DFT results

Calculations on PH3 on Si-terminated Mo5Si3(110) with rev-vdW-DF2 yield a nearest-neighbour P_ads–Mo_surf distance of 2.37 Å, a nearest-neighbour H_ads–Mo_surf distance of 1.87 Å and a largest P-H bond length inside the adsorbate of 1.57 Å. With rev-vdW-DF2//r²SCAN+rVV10, we obtain for Ti(NMe2)4 adsorbed on bare rutile SnO2(110) (coverage 0.78 per nm², reacted: split into TiC6H18N3 (on O and Sn) and C2H6N (on O), 1 Ti-N and 1 C-H bonds opened and 1 N-H bond formed) (remark: not checked against measurements; electrons probably enter the slab's conduction band, so it's sensitive to the cell and method; depends on the slab's thickness; other products may be lower) a reactive adsorption energy from the gas (negative if exothermic) of -3.60 eV. With HSE06-D3(BJ)//r²SCAN+rVV10, we obtain for the etch step (*N)GeF3 + HF(g) → *NH + GeF4(g) (HF breaking the last Ge-N back bond; once the site has reacted with 2 HF; Ge in place of the reacting Si atom; the site also has a dative bond to *NH; the site also has a dative bond to *NH2) on β-Si3N4(0001) slab capped with 6.0 NH2/nm² and 6.0 NH/nm² (cell area 1.50 nm²) (remark: the reference surface relaxed to a lower form) a calculated energy gap E_g of the thin slab with its surface states prior to the reaction of 4.78 eV, an E_HOMO − E_vac of the slab before reaction of -5.87 eV and an energy of the lowest unoccupied state of the initial slab, referenced to vacuum of -1.10 eV. With r²SCAN on HSE06 geometries, we obtain for the germanium-fluorine pair (Ge_Zr–F_i) in baddeleyite (ZrO2) (charge 0, spin 1/2, about C1 symmetry, nucleus: O with 1 O at 2.07 Å and 3 Zr at 2.10 to 2.16 Å, 2.07 Å from the atom with the most spin) (remark: a lower, rearranged state exists) a ¹⁷O quadrupole coupling constant of -4.02 MHz and a Voronoi atomic spin population ρ of 0.361 electrons. With DFT-r2SCAN, we obtain for wurtzite Al0.67Sc0.33N with Zn on 2.08% of the cation sites and Si on 2.08% of the cation sites (stress-free, one quasi-random Al30Sc16SiZnN48 cell, uniform polarization reversal through the layered hexagonal structure) (remark: the same calculation in r2SCAN+rVV10 missed its lab check; real films switch at far lower fields) an intrinsic E_c from the steepest slope of the path (forward) of 13.7 MV/cm and a backward intrinsic coercive field (maximum-slope estimate from the switching path) of 13.1 MV/cm. Calculations on a Zn atom (with a share of the trapped electrons; neighbours O at 1.94, 1.96 and 2.13 Å; nearest metal Zn at 2.53 Å; 1.61 Å from the defect) at an O vacancy (charge 0; the missing O was bonded to 1 In and 2 Zn; nearest metals Zn at 1.6 Å, Zn at 1.7 Å, In at 1.8 Å, Zn at 2.8 Å and In at 3.0 Å) in non-crystalline In–Ga–Zn oxide with [In]:[Ga]:[Zn] = 1:1:4 with LAK on r²SCAN geometries (remark: such values missed their lab check; a learned potential made the glass) yield a zinc-67 quadrupolar coupling C_Q of 14.7 MHz and an asymmetry parameter η of the electric field gradient tensor of 0.40. With HSE06 on r²SCAN geometries, we obtain for P63mc GaN containing 2.7×10²¹ cm⁻³ of Cd_Ga substitutional defects (6.25% of Ga sites) (periodic neutral impurities, r2SCAN lattice of the undoped host, spin-orbit coupling neglected) (remark: not checked against measurements; unreliable, as the coarse k-mesh may polarize the carriers falsely; its carriers are neither clearly free nor bound) a CBM spin splitting (minority − majority) of 0.038 eV. With ωB97M-V/SMD//B3LYP-D4, we obtain for Si–Si bond breaking by F⁻ attack on SiH2(SiH3)-SiH3 in water (cluster model for Si) (explicit solvation by 4 further H2O, 1 mol dm⁻³ etchant, by an associative mechanism) (remark: this method missed its lab check) a gas-phase electronic term ΔE‡_gas of the Gibbs energy of activation at 25 °C of -3.2 kJ mol⁻¹, a solvation part of ΔG_act (continuum model, T = 25 °C) of 58.4 kJ mol⁻¹, a zero-point energy contribution to the Gibbs free energy of activation at 25 °C of -5.9 kJ mol⁻¹, a thermal enthalpy term ΔH‡_therm of the Gibbs energy of activation at 25 °C of -1.6 kJ mol⁻¹ and a −TΔS contribution to ΔG‡ at 25 °C of 55.1 kJ mol⁻¹.